First-principles data

* monoclinic K$_2$MnVCl$_6$ [P2$_1$/c, #14]: r2SCAN+U average Bader charge of K 0.87 e, average Bader charge of Mn 1.48 e, average Bader charge of V 1.45 e, average Bader charge of Cl -0.78 e
* rhombohedral GaZr$_2$(PO$_4$)$_3$ [R$\bar{3}$c, #167]: r²SCAN average Bader charge of Ga 0.87 e, average Bader charge of Zr 2.83 e, average Bader charge of P 3.91 e, average Bader charge of O -1.52 e
* cubic YScPtAu [F$\bar{4}$3m, #216]: r²SCAN average Bader charge of Y 1.76 e, average Bader charge of Sc 1.65 e, average Bader charge of Pt -1.89 e, average Bader charge of Au -1.52 e
* monoclinic ZnAl$_2$Se$_2$S$_2$ [C2, #5]: r²SCAN average Bader charge of Zn 0.91 e, average Bader charge of Al 2.29 e, average Bader charge of Se -1.32 e, average Bader charge of S -1.42 e
* monoclinic Y$_6$As$_3$TeS$_2$ [C2/m, #12]: r²SCAN average Bader charge of Y 1.77 e, average Bader charge of As -1.97 e, average Bader charge of Te -1.46 e, average Bader charge of S -1.62 e
* monoclinic Ti$_5$Pd$_5$Pt$_2$ [C2/m, #12]: r²SCAN average Bader charge of Ti 1.30 e, average Bader charge of Pd -0.85 e, average Bader charge of Pt -1.11 e
* trigonal SrVTeO6 [P312]: r²SCAN average Bader charge of Sr 1.72 e, average Bader charge of V 2.21 e, average Bader charge of Te 3.40 e, average Bader charge of O -1.22 e
* orthorhombic C$_4$H$_{12}$AlF$_5$N$_{10}$ [Fdd2, #43]: r2SCAN+rVV10 average Bader charge of Al 2.64 e, average Bader charge of C 1.70 e, average Bader charge of N -1.14 e, average Bader charge of H 0.52 e, average Bader charge of F -0.87 e
* BiVO4 [Cmcm]: r²SCAN average Bader charge of Bi 2.11 e, average Bader charge of V 2.25 e, average Bader charge of O -1.09 e
* rhombohedral Cs$_2$NiU$_3$O$_{12}$ [R$\bar{3}$m, #166]: r2SCAN+U average Bader charge of Cs 0.91 e, average Bader charge of Ni 1.64 e, average Bader charge of U 3.04 e, average Bader charge of O -1.05 e
* Mg17RhZn11 [Cm]: r²SCAN average Bader charge of Mg 1.42 e, average Bader charge of Rh -3.65 e, average Bader charge of Zn -1.86 e
* Nb8PdSi2Sb4 [I-42m]: r²SCAN average Bader charge of Nb 0.76 e, average Bader charge of Pd -0.50 e, average Bader charge of Si -1.10 e, average Bader charge of Sb -0.84 e
* tetragonal EuRh$_2$Ge$_2$ [I4/mmm, #139]: r²SCAN average Bader charge of Eu 1.40 e, average Bader charge of Rh -0.61 e, average Bader charge of Ge -0.09 e
* Cs2Na2BaF7 [C2/m]: r²SCAN average Bader charge of Cs 0.90 e, average Bader charge of Na 0.89 e, average Bader charge of Ba 1.73 e, average Bader charge of F -0.76 e
* trigonal Ti$_6$Sn$_2$N [P$\bar{3}$m1, #164]: r²SCAN average Bader charge of Ti 0.88 e, average Bader charge of Sn -1.66 e, average Bader charge of N -1.93 e
* orthorhombic La$_4$CoIr [Cmmm, #65]: r²SCAN average Bader charge of La 1.00 e, average Bader charge of Co -1.81 e, average Bader charge of Ir -2.20 e
* CaPd2Zn2 [I4/mmm]: r²SCAN average Bader charge of Ca 1.45 e, average Bader charge of Pd -0.68 e, average Bader charge of Zn -0.04 e
* orthorhombic BiGaO$_3$ [Pmc2$_1$, #26]: r²SCAN average Bader charge of Bi 1.93 e, average Bader charge of Ga 1.98 e, average Bader charge of O -1.30 e
* Y5Te [Cm]: r²SCAN average Bader charge of Y 0.35 e, average Bader charge of Te -1.75 e
* Rb3AgS2 [Ibam]: r2SCAN+rVV10 average Bader charge of Rb 0.78 e, average Bader charge of Ag 0.14 e, average Bader charge of S -1.25 e
* hexagonal K$_4$Na$_2$SbAs [P$\bar{6}$m2, #187]: r2SCAN+rVV10 average Bader charge of K 0.70 e, average Bader charge of Na 0.75 e, average Bader charge of Sb -2.15 e, average Bader charge of As -2.16 e
* monoclinic Ag$_2$MgCoF$_6$ [P2$_1$/c, #14]: r2SCAN+U average Bader charge of Ag 0.79 e, average Bader charge of Mg 1.79 e, average Bader charge of Co 1.55 e, average Bader charge of F -0.82 e
* SrAgZn [C2/m]: r²SCAN average Bader charge of Sr 1.33 e, average Bader charge of Ag -0.88 e, average Bader charge of Zn -0.45 e
* orthorhombic ScPt$_2$In$_2$ [Pmmn, #59]: r²SCAN average Bader charge of Sc 1.68 e, average Bader charge of Pt -1.42 e, average Bader charge of In 0.58 e
* tetragonal BaCuSeF [P4/nmm, #129]: r²SCAN average Bader charge of Ba 1.57 e, average Bader charge of Cu 0.35 e, average Bader charge of Se -1.06 e, average Bader charge of F -0.85 e
* CeIrH3 [Cmcm]: r²SCAN average Bader charge of Ce 1.76 e, average Bader charge of Ir -0.63 e, average Bader charge of H -0.38 e
* orthorhombic LiMnP$_3$O$_9$ [P2$_1$2$_1$2$_1$, #19]: r2SCAN+U average Bader charge of Li 0.92 e, average Bader charge of Mn 1.63 e, average Bader charge of P 3.88 e, average Bader charge of O -1.58 e
* GaV2Te4 [C2/m]: r2SCAN+rVV10 average Bader charge of Ga 0.54 e, average Bader charge of V 1.13 e, average Bader charge of Te -0.70 e
* triclinic C$_{22}$H$_{13}$ClN$_2$ [P$\bar{1}$, #2]: r2SCAN+rVV10 average Bader charge of C 0.08 e, average Bader charge of H 0.07 e, average Bader charge of N -1.25 e, average Bader charge of Cl -0.26 e
* hexagonal TaV$_2$ [P6$_3$/mmc, #194]: r²SCAN average Bader charge of Ta 0.22 e, average Bader charge of V -0.11 e
* tetragonal Pd$_7$GaP$_2$ [I4/mmm, #139]: r²SCAN average Bader charge of Pd -0.10 e, average Bader charge of Ga 0.66 e, average Bader charge of P 0.02 e
* monoclinic La$_4$NiRh [P2$_1$/m, #11]: r²SCAN average Bader charge of La 0.88 e, average Bader charge of Ni -1.64 e, average Bader charge of Rh -1.88 e